{"formula": "β-Ga2O3", "case": "substitutional osmium impurity at the gallium site, Ga site with 6 O ligands, mean bond length 2.00 Å, net spin moment 3 μB when the charge is +2 and 2 μB when it is +1", "xc": "DD-r2SCAN", "mass-weighted displacement ΔQ between the charge states (+2/+1) [amu^½ Å]": 1.52, "largest displacement of an atom between the charge states (+2/+1) [Å]": 0.10}
{"formula": "the aqueous equilibrium [Au(C2O4)(H2O)2]⁺ + C2O4²⁻ ⇌ [Au(C2O4)2]⁻ + 2 H2O", "case": "ligand, in any protonation state: oxalate", "xc": "PBE0-D3(BJ)/SMD//B3LYP-D4 with 12 explicit outer waters", "remark": "the same calculation in ωB97M-V/SMD missed its lab check; the method's mean absolute error on like measurements is 3.3 log units", "log10 of the binding constant at 25 °C": 6.2}
{"formula": "alpha-quartz SiO2", "sg": "P3221", "case": "Zr on Si's site next to interstitial Li, net spin 1 μB at charge 0 and 0 μB at charge -1", "xc": "r2SCAN", "remark": "from an extrapolated curve; such values missed their lab check", "relaxation energy (charge -1, from the geometry of charge 0) [eV]": 2.47}
{"formula": "gas-phase abstraction Ru(chd)(CO)3 + F → Ru(cyclo[CH2CHCHCHCHCH])(CO)3 + HF", "case": "chd: 1,3-cyclohexadiene", "xc": "r2SCAN-D4//ωB97X-D3(BJ)", "remark": "the same calculation in ωB97M-V missed its lab check on transition metals' reaction enthalpies", "reaction enthalpy at 298 K [kJ/mol]": -210.1}
{"formula": "monoclinic HfO2", "sg": "P21/c", "case": "C on O's site next to Sn on Hf's site, on the O site with 3 Hf neighbours at a mean 2.08 Å, net spin 2 μB at charge 0 and 1 μB at charge -1, in a metastable form at charge -1", "xc": "HISS", "remark": "one charge is never the lowest (negative U); the spin is unsure", "mass-weighted displacement ΔQ between the charge states (0/-1) [amu^½ Å]": 2.56, "largest displacement of an atom between the charge states (0/-1) [Å]": 0.14}
{"formula": "2H-stacked MoSe2 (P63/mmc) in which iodine substitutes for 1% of the selenium atoms (impurity density 3.2×10²⁰ cm⁻³)", "case": "ordered uncharged dopants in a bulk layered crystal, r2SCAN+rVV10-optimized lattice of the undoped material, spin-orbit effects ignored", "xc": "r2SCAN on r2SCAN+rVV10 geometries", "remark": "the same calculation in HSE06 missed its lab check; the sampled k-points may miss some valleys", "optical effective mass (undoped host with as many electrons in jellium) [m_e]": 0.636, "unscreened plasma energy (undoped host with as many electrons in jellium) [eV]": 0.837}
{"formula": "elementary step SiH3N(CH3)2* → SiH2N(CH3)2* + H* on the Si termination of tetragonal WSi2(112) at 8.0 nm⁻² Cl precoverage", "case": "1.24 nm² of surface per periodic cell", "xc": "harmonic transition-state theory on rev-vdW-DF2", "remark": "this method missed its lab check on clean surfaces' barriers; the layer has a lower arrangement that the search missed; the surface itself rearranges; may include a further rebuilding of the surface; may be too fast, as any rise to the separated fragments isn't counted", "log10 of the reaction probability per collision from the gas (300 °C, if the layer doesn't block it)": -14.6}
{"formula": "bond cleavage in HCOOH* to yield CHOH* and O* on Ru(0001) with an acetylacetonate adlayer of 2.5 ligands nm⁻²", "case": "1.59 nm² cell, acac: acetylacetonate", "xc": "optB88-vdW//rev-vdW-DF2", "remark": "the same calculation in rev-vdW-DF2 missed its lab check on clean surfaces' barriers", "activation barrier from the adsorbed reactant [eV]": 0.70, "reverse activation barrier from the separately adsorbed products [eV]": 1.47}
{"formula": "α-Al2O3 (0001) (hydroxylated, bridging OH: 15.3 nm⁻²)", "case": "C atom (in C10H14IrO4; bonded to H and 2 C; C-C 1.40 to 1.42 Å) of the adsorbed product of the step O-H* + Ir(acac)3 → O-Ir(acac)2* + Hacac, 0.73 nm⁻² coverage", "xc": "PBEsol ΔSCF on r2SCAN+rVV10 geometries", "remark": "not checked against measurements; the product may have lower forms", "core-level C 1s binding-energy shift (relative to C bonded to H and 2 C in gaseous Ir(acac)3) [eV]": -1.62}
{"formula": "atomic O adsorbed on Mo(110) precovered with 2.3 (EtCp) per nm²", "case": "1.75 nm² cell", "xc": "r2SCAN+rVV10//rev-vdW-DF2", "remark": "the same calculation in rev-vdW-DF2 missed its lab check on clean surfaces", "formation energy (against H2O(g) and H2(g)) [eV]": -2.01}
{"formula": "amorphous ternary oxide containing indium and zinc in a mole ratio of 5 to 1", "case": "O atom (neighbours In at 1.99 Å (which has 5 O), In at 2.07 Å (5 O), In at 2.11 Å (5 O)), non-defective cell, melt-quench realization 2, spectrum broadened by 1 eV, photon energies calibrated using the experimental ZnO peak", "xc": "r2SCAN with half a core hole", "remark": "not checked against measurements; a learned potential made the glass", "peak cross-section of the O K-edge absorption (1st of 4 peaks) [Mb]": 0.92, "peak cross-section of the O K-edge absorption (2nd of 4 peaks) [Mb]": 0.79, "peak cross-section of the O K-edge absorption (3rd of 4 peaks) [Mb]": 0.80, "peak cross-section of the O K-edge absorption (4th of 4 peaks) [Mb]": 0.48}
{"formula": "SiO2 on strained Si0.75Ge0.25(001) lattice-matched in plane to Si", "case": "Ge vacancy (charge -2; 6.3 Å into the Si0.75Ge0.25 from the interface; nearest its centre are Si at 1.3 Å, Si at 2.1 Å and Ge at 2.1 Å) in a stack", "xc": "PBEsol on HSE06 geometries", "remark": "atoms' shifts narrowly missed their lab check; one small model of the interface; the alloy is an ordered stand-in", "initial-state Si 2p binding-energy shift caused by the defect (one atom 1.3 Å from the defect's centre) [eV]": 0.41, "initial-state Si 2p binding-energy shift caused by the defect (one atom 2.1 Å from the defect's centre, the lower in value of 2 sorts there) [eV]": -0.75, "initial-state Si 2p binding-energy shift caused by the defect (one atom 2.1 Å from the defect's centre, the higher in value of 2 sorts there) [eV]": -0.67, "initial-state Ge 2p binding-energy shift caused by the defect (one atom 2.1 Å from the defect's centre) [eV]": -0.86, "initial-state Si 2p binding-energy shift caused by the defect (one atom 3.4 Å from the defect's centre) [eV]": -0.55, "initial-state Si 2p binding-energy shift caused by the defect (one atom 3.5 Å from the defect's centre) [eV]": -0.59}
{"formula": "SiH2I adsorbate on delta-Ni2Si(100) indexed with b < a < c, Ni termination, precovered with I at 5.7 nm⁻²", "case": "1.05 nm² of surface per periodic cell", "xc": "rev-vdW-DF2", "remark": "this method missed its lab check on clean surfaces; an adsorbed state may be short-lived; a pose with a barely broken bond is lower", "change in adsorption energy from the clean surface (positive if weaker) [eV]": 1.44}
{"formula": "amorphous ternary oxide containing indium and gallium in a mole ratio of 3 to 1", "case": "hydroxyl's H at interstitial H (charge +1)", "xc": "HSE06 on r2SCAN geometries", "remark": "such values missed their lab check, which had only other elements; a learned potential made the glass; some sites aren't minima in HSE06; some sites include a lasting rearrangement of the glass", "size of the quadrupole coupling C_Q of ²H (mean over 33 sites) [MHz]": 0.239, "size of the quadrupole coupling C_Q of ²H (lowest of 33 sites) [MHz]": 0.141, "size of the quadrupole coupling C_Q of ²H (highest of 33 sites) [MHz]": 0.289, "scatter (1σ) of the size of the quadrupole coupling C_Q of ²H (over 33 sites) [MHz]": 0.040, "size of the quadrupole coupling C_Q of ²H (mean over the 9 sites where its O is bonded to 2 In and 1 Ga) [MHz]": 0.232, "size of the quadrupole coupling C_Q of ²H (mean over the 17 sites where its O is bonded to 3 In) [MHz]": 0.235}
{"formula": "[Co(C6H4O7)(H2O)3]⁻(aq)", "case": "octahedral, singlet, ligand bound by 1 alcohol O and 2 carboxyl O; ligand, in any protonation state: citrate", "xc": "ωB97M-V/SMD//B3LYP-D4 with 12 explicit outer waters", "total intrinsic atomic orbital charge on the outer waters [e]": -0.15}
{"formula": "arsenic vacancy with an added fluorine atom near the interface of Al2O3 deposited on cation-terminated In0.5Ga0.5As(001)", "case": "interface 1 (cation-terminated upper (001) face of In0.5Ga0.5As under Al2O3), 2.0 Å into In0.5Ga0.5As", "xc": "HSE06", "remark": "one site in one model; this method missed its lab check", "isotropic Ga-69 hyperfine coupling of the atom with the most spin (charge state -1) [MHz]": 1624.8}